Simulation summary

1. YScInN3 in P3m1: DFT (PBE) formation energy -1.12 eV/atom
2. orthorhombic AlB3As4 in Imm2: PET-MAD-S 1.6 (machine-learned potential) (remark: doubtful: it includes the strain energy of another functional's geometry) formation energy 0.39 eV/atom
3. Ta2NbCN2 in Amm2: r2SCAN+rVV10 (remark: doubtful: it includes the strain energy of another functional's geometry) formation energy -1.06 eV/atom
4. BaSiSO6 in F-43m: DFT (PBE) formation energy -1.21 eV/atom
5. trigonal HgMgSe2 in P3m1: LAK (remark: doubtful: it includes the strain energy of another functional's geometry) formation energy -0.71 eV/atom
6. InScO3 in C2/m: DFT (PBE) formation energy -2.49 eV/atom
7. tetragonal Li3Zn in I4/mmm: DFT (PBEsol) formation energy -0.08 eV/atom
8. orthorhombic Sc2Co3Ga9 in Cmcm: DFT (PBE) formation energy -0.45 eV/atom
9. tetragonal ZrSi2N4 in I-42d: PET-OMat-S (machine-learned potential) formation energy -1.17 eV/atom
10. hexagonal AlBP2 in P-6m2: PBE+D3 formation energy 0.45 eV/atom
11. trigonal MoSSe in P-3m1: r2SCAN+rVV10 (remark: doubtful: it includes the strain energy of another functional's geometry) formation energy -0.89 eV/atom
12. rhombohedral Cs2CdSe2O6 in R-3m: DFT (PBE) formation energy -1.28 eV/atom